First-principles data

Within r2SCAN meta-GGA, Sc3CoC4 (Immm) (remark: the magnetic order is undecided) is found to have a net moment of 0.0 μB per atom. The (111) face of Ca2Pd6Sb (C2/m) was studied in r2SCAN meta-GGA, where its surface energy equals 1.1 J/m². Sc3Cu4Si4 (Immm) was studied in r2SCAN+rVV10, where its computed band gap equals 0.0 eV. Hf6Al2N (Fm-3m) was studied in DFT (PBEsol), where its volume equals 18 Å³ per atom. Within GLLB-SC, KNaTeO3 (P-3) is found to have a computed excess of the least direct gap over the band gap in GLLB-SC of 0.24 eV. The (131) face of GdCoGa2 (Cmmm) was studied in r2SCAN meta-GGA, where its adsorption energy of F by r2SCAN equals -1.972 eV. Within r2SCAN meta-GGA, Ba8Sr8Ca8Mo8O47S (Imm2) is found to have a density of 5.19 g/cm³, an energy above competing phases of 55 meV/atom and a cohesive energy of 5.72 eV/atom. Within r2SCAN meta-GGA, Mg3AuCd2 (Cmmm) is found to have a net moment of 0.0 μB per atom.